Calculated properties

r2SCAN meta-GGA run on Hf3SiO (#63) finished: magnetic moment = 0.00 μB/atom
r²SCANh run on PbZrO4 (I41/a) finished: magnetic moment = 0.00 μB/atom
r2SCAN meta-GGA run on CaBeO2 (#152) finished: magnetic moment = 0.00 μB/atom
HSE06 hybrid DFT run on LaCO (#12) finished: magnetic moment = 0.00 μB/atom
r²SCAN+rVV10 run on Nb3Te4S2 (#12) finished: magnetic moment = 0.00 μB/atom
r2SCAN meta-GGA run on Na6ScTa3Si6O24 (P1) finished: magnetic moment = 0.00 μB/atom
r2SCAN meta-GGA run on TiW (#221) finished: magnetic moment = 0.00 μB/atom
r2SCAN meta-GGA run on HfZr2O (#15) finished: magnetic moment = 0.00 μB/atom
r2SCAN meta-GGA run on NbVInC (#164) (remark: the magnetic order is undecided) finished: magnetic moment = 0.00 μB/atom
r2SCAN meta-GGA run on Pt5TlP (#123) finished: magnetic moment = 0.00 μB/atom
rev-vdW-DF2 run on alpha-CsHF2 finished: magnetic moment = 0.00 μB/atom
r²SCAN+rVV10 run on Mg3Pd4Bi (#229) finished: magnetic moment = 0.00 μB/atom